Calculated properties

A surface Ga atom (bonded to 3 N, and to C of the adsorbate; 0.1 Å above the adsorbate-free surface's top heavy atom) beside intact adsorbed AlEt3 on bare, unpassivated (101̄0) GaN (coverage 1.01 per nm²) was studied in HSE06 ΔSCF on r²SCAN+rVV10 geometries (remark: its lab check passed, but had no case like this; its calibration, in a metal, may not carry over; at best metastable, as a reacted form is lower), where its Ga 2p3/2 core-level binding energy (CLBE, from the surface's pre-adsorption vacuum level, aligned to one measured peak) equals 1121.70 eV.
A surface Ga atom (bonded to 3 As, and to Cl of the adsorbate; 0.4 Å below the adsorbate-free surface's top heavy atom) beside intact adsorbed AlMe2Cl on bare, unpassivated (110) GaAs (coverage 0.74 per nm²) was studied in HSE06 ΔSCF on r²SCAN+rVV10 geometries (remark: its lab check passed, but had no case like this; its calibration, in a metal, may not carry over), where its Ga 2p3/2 core-level binding energy (CLBE, from the surface's pre-adsorption vacuum level, aligned to one measured peak) equals 1121.98 eV.
A surface Ga atom (bonded to 3 O, and to S of the adsorbate; 0.1 Å below the adsorbate-free surface's top heavy atom) beside intact adsorbed EtSH on bare β-Ga2O3(010) (coverage 0.73 per nm²) was studied in PBEsol ΔSCF on r²SCAN+rVV10 geometries (remark: its lab check passed, but had no case like this; the surface is metastable, as it has a lower form; its calibration, in a metal, may not carry over; at best metastable, as a reacted form is lower), where its Ga 2p3/2 core-level binding energy (CLBE, from the surface's pre-adsorption vacuum level, aligned to one measured peak) equals 1122.78 eV.
Within r²SCAN ΔSCF on r²SCAN+rVV10 geometries, a Ga atom (in CH4GaO; bonded to O and C, and to 2 O of the surface) of the adsorbed product of the step O-GaMe2* + H2O → O-GaMe(OH)* + CH4 (earlier: GaMe3 binds at O-H and loses Me as CH4) on hydroxylated SnO₂(110) surface of rutile carrying 4.7 terminal plus 4.7 bridging OH per nm² (coverage 0.78 per nm²) (remark: its lab check passed, but had no case like this; its calibration, in a metal, may not carry over; the product may have lower forms) is found to have a Ga 2p3/2 core-level binding energy (CLBE, from the surface's pre-adsorption vacuum level, aligned to one measured peak) of 1122.87 eV.